Computed values

Ba6Ga2O10 (I4/m); derived from a search for surface states (r2SCAN); semilocal E_g(surface)/E_g(bulk): 91 %
ditin trioxide (Sn2O3) (P21/c); optB86b-vdW; mean atomic volume: 15.3 A^3/atom
LiAg3Ir4(SO4)8 (C2/m); HSE06; ΔE_f: -1.12 eV/atom
Cs2SiB4O9 (C2); r2SCAN; separation between the STH level and the top of the valence band: 2.76 eV; self-trapped hole (STH) binding energy: 1.30 eV
Ir5Fe (Cmmm); r2SCAN; mean formation energy of a set of vacancies: 1.84 eV
ordered Hf2.5Zr0.5C2 (C2/m), (11-2) facet; r2SCAN; vacuum work function: 3.54 eV
ZrRa4O6 (R-3c); r2SCAN; mean atomic volume: 19.9 A^3/atom
body-centered cubic elemental tantalum; r2SCAN; Wulff-averaged surface energy: 2.66 J/m^2; area fraction of the dominant facet family in the Wulff shape: 55.4 %; flatness of the crystal's equilibrium form: 1; elongation of the equilibrium crystal habit: 1; sphericity of the equilibrium crystal shape: 0.97; formation energy of a 5 nm nanoparticle: 0.372 eV/atom; vs measured: mean surface energy 2.9 J/m² (bcc, value for 0 K)
InY5Te4 (I4/m); r2SCAN+rVV10; ρ: 6.07 g/cc; energy relative to competing phases: -4 meV atom⁻¹; cohesive energy per atom: 4.85 eV/atom; density of states at the Fermi level: 0.37 per eV per atom
t-zirconium oxide; r2SCAN+rVV10; B_0: 196 GPa; vs measured: ZrO2 (phase not stated): bulk modulus 212 GPa
Ti5Si4 (Pnma), (010) facet; the study of adsorption in BEEF-vdW (on RPBE's structures); BEEF-vdW ensemble spread in ΔE_ads(CO): 0.20 eV
GaIrNb6 (Pm-3); revTPSS; ΔE_f: -0.34 eV/atom
Al3GaMn (Imma); r2SCAN; ΔE_f: -0.08 eV/atom
Co3O5B ludwigite; r2SCAN+U; energy to create one oxygen vacancy on a crystal facet: 1.85 eV
MoTaN (P4/nmm), (001) facet, slab: large; RPBE; H adsorption energy (RPBE): -0.28 eV
AlAuS2 (P63/mmc), (11-20) facet; r2SCAN+rVV10; γ_surf: 0.69 J/m^2